PBEsol on HSE06 geometries predicts that Ag at a substitutional site in germanium-I (at the measured lattice, charge -2, spin 1/2, about Cs symmetry, nucleus: Ge with 4 Ge at 2.45 to 2.46 Å, 4.01 Å from the atom with the most spin, mean of 2 alike) (remark: probably depends on the cell's size; sensitive to the k-mesh) has a ∫(ρ↑ − ρ↓) dV over the atom's Voronoi cell of 0.030 electrons.

PBEsol on HSE06 geometries predicts that the complex formed by a Cu interstitial and a Ga-on-Al substitution in α-aluminum oxide in R-3c (charge 0, spin 1/2, about C3 symmetry, nucleus: Cu with 1 Ga at 2.10 Å, 6 O at 2.12 to 2.17 Å and 1 Al at 2.28 Å, part of the defect, 2.1 Å from the atom with the most spin) (remark: this charge is never the stable one) has a ∫(ρ↑ − ρ↓) dV over the atom's Voronoi cell of 0.163 electrons.

hybrid DFT (HSE06) gives the complex formed by a native O interstitial and a Nb-on-Hf substitution in monoclinic hafnia (charge -2, spin 1/2, about C1 symmetry, nucleus: Hf with 8 O at 2.07 to 2.53 Å, 3.37 Å from the atom with the most spin) a ∫(ρ↑ − ρ↓) dV over the atom's Voronoi cell of 0.003 electrons, a s-orbital spin population in the atom's PAW sphere of 0.001 electrons and a d contribution to the site's PAW-sphere spin magnetisation of 0.002 electrons.

DD-PBE0 on HSE06 geometries predicts that C on O's site next to Y on Hf's site in HfZrO4 in Pc (polar orthorhombic phase, Hf and Zr in alternate (001) planes, charge 0, spin 1/2, on the O site with 2 Hf and 2 Zr at a mean 2.19 Å, about C1 symmetry, nucleus: Y with 7 O at 2.16 to 3.02 Å and 1 C at 2.61 Å, part of the defect, 2.61 Å from the atom with the most spin) (remark: this charge is never the stable one) has a ∫(ρ↑ − ρ↓) dV over the atom's Voronoi cell of 0.027 electrons.

PBEsol on HSE06 geometries gives the complex formed by a vacancy on the La sublattice and a Hf-on-La substitution in hexagonal lanthana in P-3m1 (charge -1, spin 1/2, about C1 symmetry, nucleus: La with 7 O at 2.38 to 2.79 Å, 2.57 Å from the atom with the most spin) (remark: this charge is never the stable one; not fully relaxed) a ∫(ρ↑ − ρ↓) dV over the atom's Voronoi cell of -0.002 electrons.

DD-PBE0 on HSE06 geometries gives the complex formed by a Nb-on-Sn substitution and an In-on-Sn substitution in rutile tin dioxide in P42/mnm (charge +1, spin 1/2, about Cs symmetry, nucleus: Sn with 6 O at 1.99 to 2.16 Å, 2.16 Å from the atom with the most spin) a ∫(ρ↑ − ρ↓) dV over the atom's Voronoi cell of -0.006 electrons.

hybrid DFT (HSE06) gives a vanadium-on-Si substitution in 4H-silicon carbide (4H polytype, charge 0, spin 1/2, on the quasi-cubic site of Si, about Cs symmetry, nucleus: Si with 4 C at 1.87 to 1.90 Å, 3.07 Å from the atom with the most spin, mean of 2 alike) a ∫(ρ↑ − ρ↓) dV over the atom's Voronoi cell of 0.007 electrons, a s-orbital spin population in the atom's PAW sphere of 0.003 electrons and a p-projected spin magnetization within the atom's PAW sphere of 0.004 electrons.

PBEsol on HSE06 geometries gives the complex formed by a P-on-N substitution and a F-on-N substitution in wurtzite gallium nitride in P63mc (charge +1, spin 1/2, about C1 symmetry, nucleus: P with 4 Ga at 2.22 to 2.25 Å, part of the defect, 2.23 Å from the atom with the most spin) (remark: this charge is never the stable one) a ∫(ρ↑ − ρ↓) dV over the atom's Voronoi cell of 0.029 electrons.

r²SCAN on HSE06 geometries predicts that a Re-on-Si substitution in α-quartz silica (charge 0, spin 1/2, about C2 symmetry, nucleus: Si with 4 O at 1.61 to 1.62 Å, 3.11 Å from the atom with the most spin, mean of 2 alike) has a ∫(ρ↑ − ρ↓) dV over the atom's Voronoi cell of 0.006 electrons.

r²SCAN on HSE06 geometries gives the complex formed by S at a substitutional site and Au at a substitutional site in diamond cubic silicon (charge +1, spin 1, about C3v symmetry, nucleus: Si with 4 Si at 2.33 to 2.36 Å, 3.81 Å from the atom with the most spin, mean of 3 alike) (remark: the ground state is unsure) a ∫(ρ↑ − ρ↓) dV over the atom's Voronoi cell of 0.005 electrons.

DD-PBE0 on HSE06 geometries predicts that the complex formed by a N-on-O substitution and a La-on-Zr substitution in baddeleyite (zirconium dioxide) (charge -1, spin 1/2, on the O site with 4 Zr at a mean 2.21 Å, about C1 symmetry, nucleus: La with 6 O at 2.24 to 2.46 Å and 1 N at 2.44 Å, part of the defect, 2.44 Å from the atom with the most spin) (remark: this charge is never the stable one) has a ∫(ρ↑ − ρ↓) dV over the atom's Voronoi cell of 0.051 electrons.

PBEsol on HSE06 geometries gives the complex formed by a N-on-O antisite defect and a C-on-N substitution in Si2N2O (disilicon dinitride oxide) in Cmc21 (charge -1, spin 1/2, about C1 symmetry, nucleus: Si with 1 O at 1.63 Å, 2 N at 1.72 to 1.74 Å and 1 C at 1.79 Å, 1.79 Å from the atom with the most spin) a ∫(ρ↑ − ρ↓) dV over the atom's Voronoi cell of 0.021 electrons.

hybrid DFT (HSE06) predicts that Bi on Si's site in β-Si3N4 in P63/m (charge -2, spin 1/2, about Cs symmetry, nucleus: Si with 4 N at 1.71 to 1.74 Å, 5.66 Å from the atom with the most spin, mean of 2 alike) has a ∫(ρ↑ − ρ↓) dV over the atom's Voronoi cell of 0.001 electrons.

r²SCAN on HSE06 geometries gives Se on As's site next to a vacancy of Ga in zinc-blende GaAs in F-43m (charge -1, spin 1/2, about Cs symmetry, nucleus: As with 4 Ga at 2.45 to 2.47 Å, 4.15 Å from the atom with the most spin, mean of 2 alike) (remark: probably depends on the cell's size) a ∫(ρ↑ − ρ↓) dV over the atom's Voronoi cell of 0.026 electrons.

PBEsol on HSE06 geometries gives the complex formed by a La-on-Hf substitution and a La-on-Hf substitution in hafnon (hafnium silicate) (charge 0, spin 1, about C1 symmetry, nucleus: La with 8 O at 2.27 to 2.52 Å, part of the defect, 6.05 Å from the atom with the most spin) (remark: the defect's images may have set the spin's place) a ∫(ρ↑ − ρ↓) dV over the atom's Voronoi cell of 0.018 electrons.

DD-PBE0 on HSE06 geometries gives the complex formed by a Zr-on-Al substitution and a Hf-on-Al substitution in wurtzite aluminum nitride in P63mc (charge 0, spin 1, about Cs symmetry, nucleus: Al with 4 N at 1.86 to 1.90 Å, 3.2 Å from the atom with the most spin, mean of 2 alike) (remark: the ground state is unsure) a ∫(ρ↑ − ρ↓) dV over the atom's Voronoi cell of 0.006 electrons.

r²SCAN on HSE06 geometries predicts that a Rh-on-Ga substitution in β-gallium(III) oxide in C2/m (charge +1, spin 1/2, on the Ga site with 6 O at a mean 2.00 Å, about Cs symmetry, nucleus: O with 3 Ga at 1.90 to 2.13 Å and 1 Rh at 1.98 Å, 1.98 Å from the atom with the most spin) has a ∫(ρ↑ − ρ↓) dV over the atom's Voronoi cell of 0.024 electrons.

DD-PBE0 on HSE06 geometries predicts that a Zn-on-Y substitution in cubic yttria (charge +2, spin 3/2, on the Y site with 6 O at a mean 2.28 Å, about C3 symmetry, nucleus: Y with 6 O at 2.20 to 2.39 Å, 2.39 Å from the atom with the most spin, mean of 3 alike) (remark: a lower, rearranged state exists; the ground state is unsure) has a ∫(ρ↑ − ρ↓) dV over the atom's Voronoi cell of -0.005 electrons.